Simulation summary

Calculations on SrAuScTe3 (Pnma) with r2SCAN+rVV10 yield an atomic volume of 28.6 Å³/atom.

Calculations on C10H19N2O5P (P-1) with r2SCAN+SOC yield a valence-band spin splitting of 0.00 meV, a spin-splitting parameter α of the valence band of 0.00 eV Å, a conduction band spin-splitting energy of 0.00 meV and a spin-splitting coefficient α for conduction electrons of 0.00 eV Å.

With r2SCAN+rVV10, we obtain for MgUI6 (C2/c) a magnitude of m_s(U) with SOC of 1.93 μ_B and a total spin magnetic moment with spin-orbit coupling of 1.92 μB per formula unit.

With r²SCAN, we obtain for Ag3Ga2Al2 (C2/m) a N_4d(E_F) of Ag in states/(eV·Ag atom) of 0.042, a N_4s(E_F) of Ga in states/(eV·Ga atom) of 0.052, a N_4p(E_F) of Ga in states/(eV·Ga atom) of 0.23 and a N_3p(E_F) of Al in states/(eV·Al atom) of 0.25.